Calculated properties

[PBE] InAlO3 [R3c, rhombohedral], (11-20) slab, 5.2 Å thin film: E_vac − E_CBM = 4.87 eV
[PBEsol] rutile germanium(IV) oxide [P42/mnm, tetragonal], (1 0 0) slab, 13.3 Å thin film: E_vac − E_CBM = 6.32 eV
[PBEsol] yttrium monoaluminate [R-3c, rhombohedral], (11-20) slab, 5.3 Å thin film (remark: doubtful: the cells may differ in a second way, such as a distortion that only some of them made, so their differences needn't come from the stated change): E_vac − E_CBM = 2.15 eV
[PBE] BaSrZn2O2S2 [Amm2, orthorhombic], (0 1 0) slab, 7.7 Å thin film: E_vac − E_CBM = 1.87 eV
[LDA] ordered Sn0.5Ge0.5 [R-3m, rhombohedral], (11-20) slab, 6.5 Å film with H-terminated surfaces: E_vac − E_CBM = 4.05 eV
[PBEsol] MgBeO2 [P3m1, trigonal], (11-20) slab, 10.5 Å thin film: E_vac − E_CBM = 1.77 eV
[PBE] InGa2SbAs2 [P3m1], (11-20) surface, 4.3 Å film: E_vac − E_CBM = 3.76 eV
[PBE] rutile-type zirconium(IV) oxide, (0 0 1) slab, 8.1 Å thin film: E_vac − E_CBM = 1.97 eV [experiment: ZrO2 (phase not stated): electron affinity 2.5 eV]
[HSE06] TaVO5 [P21/m, monoclinic], (0 1 0) slab, 5.6 Å thin film: E_vac − E_CBM = 4.45 eV
[revTPSS] ordered Sb2Se1.5Te1.5, two-dimensional crystal: E_vac − E_CBM = 4.82 eV
[PBEsol+U] sodium lanthanum titanate [I-42m, tetragonal], (1 0 0) slab, 10.9 Å thin film: E_vac − E_CBM = 3.35 eV
[r2SCAN] InAl2Sb3 [Imm2, orthorhombic], (0 1 0) slab, 13.5 Å thin film: E_vac − E_CBM = 4.07 eV
[r²SCAN+rVV10] Cu3In2AlO6 [C2/m, monoclinic], (1 0 0) slab, 10.1 Å thin film: E_vac − E_CBM = 4.42 eV
[PW91] ordered Sb2S1.5Te1.5 [C2/m, monoclinic], (0 1 0) slab, 4.1 Å thin film: E_vac − E_CBM = 3.38 eV
[HSE06@PBE] Sb2SeTe2 [R3m, rhombohedral], two-dimensional crystal, 3 ML (remark: doubtful): E_vac − E_CBM = 4.98 eV
[r2SCAN] InGa3Se4, Zn substituting for In in a sheet, 1 in 4 (remark: doubtful): E_vac − E_CBM = 5.37 eV
[r2SCAN] HCdOCl [P63mc], (11-20) surface, 7.3 Å film: E_vac − E_CBM = 3.84 eV
[PBE] hexagonal trisodium antimonide, (0001) slab, 19.1 Å thin film: E_vac − E_CBM = 2.35 eV [experiment: Na3Sb (P63/mmc): electron affinity 2.1 eV]
[PBE+D3(BJ)] 4H-gallium monoselenide, two-dimensional crystal, 1-layer slab: E_vac − E_CBM = 3.80 eV [experiment: GaSe (phase not stated): electron affinity 3.35 eV]
[PBEsol] M'-lutetium orthotantalate [P2/c, monoclinic], (0 1 0) slab, 16.2 Å thin film: E_vac − E_CBM = 3.68 eV
[HSEsol] boron nitride, two-dimensional crystal: E_vac − E_CBM = 0.93 eV
[PBE+D3(BJ)] In8Te4Se3S, sheet (remark: doubtful): E_vac − E_CBM = 3.85 eV
[vdW-DF-cx] ordered W0.5Mo0.5Se2, two-dimensional crystal: E_vac − E_CBM = 3.88 eV
[r2SCAN] wolframite-type scandium orthoniobate [P2/c, monoclinic], (0 0 1) slab, 7.6 Å thin film: E_vac − E_CBM = 3.58 eV
[PBE] TiGe [P63/mmc, hexagonal], (0001) slab, 7.6 Å thin film: E_vac − E_CBM = 4.41 eV
[r2SCAN] Hg2ZnTe3 [Imm2, orthorhombic], (0 1 0) slab, 13.3 Å thin film: E_vac − E_CBM = 4.25 eV
[PBEsol] Li2CdSnGe2 [R3m], (11-20) surface, 4.5 Å film: E_vac − E_CBM = 3.62 eV
[LDA] SnGeSe4 [C2/m], sheet, 2 layers: E_vac − E_CBM = 5.81 eV
[HSE06] TlGa3Ge4Te4 [Cm, monoclinic], two-dimensional crystal, 2 ML (remark: doubtful: the step to a band edge, which was taken from another method's bands, may not hold here): E_vac − E_CBM = 4.17 eV
[PBE] tetradymite-type Bi2Se2Te, two-dimensional crystal, 1-layer slab: E_vac − E_CBM = 4.53 eV
[HSE06@PBE] LaAgO2 [R-3m], (11-20) surface, 7.6 Å film: E_vac − E_CBM = 1.44 eV
[r²SCAN+D3(BJ)] In2TeSe [R3m], sheet, 3 layers (remark: doubtful): E_vac − E_CBM = 4.12 eV